Computed values

Calculations on BeV4O9 (beryllium vanadium oxide) in P4/n with r2SCAN+U yield a ρ of 3.76 g/cc. With r2SCAN+rVV10, we obtain for AgInZrTe4 in Cm a ρ of 6.35 g/cc, a formation energy with respect to competing phases of 64 meV/atom, a cohesive energy of 3.69 eV atom⁻¹ and a density of states at the Fermi energy of 0.18 per eV per atom. Calculations on MgTaNb2S6 in C2221 (no spin) with r2SCAN+rVV10 yield a ρ of 5.21 g/cc, a cohesive energy of 5.63 eV atom⁻¹ and a density of states at the Fermi energy of 0.339 per eV per atom. Calculations on Ba2Ru2ZnSb4 (barium ruthenium zinc antimonide) in Cm with r2SCAN meta-GGA yield a ρ of 6.93 g/cc, a formation energy with respect to competing phases of 78 meV/atom, a cohesive energy of 3.76 eV atom⁻¹ and a density of states at the Fermi energy of 0.22 per eV per atom. With r2SCAN+rVV10, we obtain for LaMg3InAs4 in P3m1 a ρ of 4.45 g/cc, a formation energy with respect to competing phases of 32 meV/atom and a cohesive energy of 3.62 eV atom⁻¹. Calculations on intermetallic WNiCu2 in P-3 with r2SCAN meta-GGA yield a ρ of 12.40 g/cc, a formation energy with respect to competing phases of 73 meV/atom, a cohesive energy of 5.05 eV atom⁻¹ and a density of states at the Fermi energy of 0.50 per eV per atom. Calculations on Au2Si3Bi in Cmcm (no spin) with r2SCAN meta-GGA yield a ρ of 8.54 g/cc, a cohesive energy of 3.81 eV atom⁻¹ and a density of states at the Fermi energy of 0.211 per eV per atom. With r2SCAN meta-GGA, we obtain for intermetallic LiCoNi2 in Fm-3m a ρ of 7.04 g/cc, a cohesive energy of 3.79 eV atom⁻¹ and a density of states at the Fermi energy of 1.596 per eV per atom. With r2SCAN meta-GGA, we obtain for Ti2SiN4 in R-3 a ρ of 3.40 g/cc, a formation energy with respect to competing phases of 169 meV/atom and a cohesive energy of 6.14 eV atom⁻¹. Calculations on Au2SnMoS6 in P1 with r2SCAN+rVV10 yield a ρ of 6.01 g/cc, a formation energy with respect to competing phases of 62 meV/atom and a cohesive energy of 3.98 eV atom⁻¹. With DFT (PBEsol), we obtain for Co7Al6 in I4/mmm a ρ of 6.53 g/cc, a formation energy with respect to competing phases of 32 meV/atom and a density of states at the Fermi energy of 0.45 per eV per atom. Calculations on HfTi2Fe2Rh3Sn3 in Imm2 with r2SCAN meta-GGA yield a ρ of 9.54 g/cc, a formation energy with respect to competing phases of 28 meV/atom, a cohesive energy of 5.22 eV atom⁻¹ and a density of states at the Fermi energy of 0.55 per eV per atom.